Formula	Symmetry	Method	Result
C2ScSe2Y3	P3m1	r2SCAN meta-GGA	Sc-site V_zz 0.31 ×10²¹ V/m²; asymmetry parameter of the electric field gradient at Sc 0.00; magnitude of the Sc quadrupole coupling constant 1.62 MHz; highest pure quadrupole resonance frequency of scandium 0.348 MHz
Rb2Na2CmO4	C2/m	r2SCAN meta-GGA	Rb-site V_zz -9.86 ×10²¹ V/m²; asymmetry parameter of the electric field gradient at Rb 0.89; magnitude of the Rb quadrupole coupling constant 31.8 MHz; highest pure quadrupole resonance frequency of rubidium 17.9 MHz; Na-site V_zz 1.76 ×10²¹ V/m²; asymmetry parameter of the electric field gradient at Na 0.99
I6NaNp	R-3	r2SCAN+U	Na-site V_zz -0.035 ×10²¹ V/m²; asymmetry parameter of the electric field gradient at Na 0.13; magnitude of the Na quadrupole coupling constant 0.087 MHz; highest pure quadrupole resonance frequency of sodium 0.044 MHz; I-site V_zz 26.6 ×10²¹ V/m²; asymmetry parameter of the electric field gradient at I 0.29
Sc2WFe5B2	P4/mbm	r2SCAN meta-GGA	B-site V_zz -0.11 ×10²¹ V/m²; asymmetry parameter of the electric field gradient at B 0.96; magnitude of the B quadrupole coupling constant 0.105 MHz; highest pure quadrupole resonance frequency of boron 0.060 MHz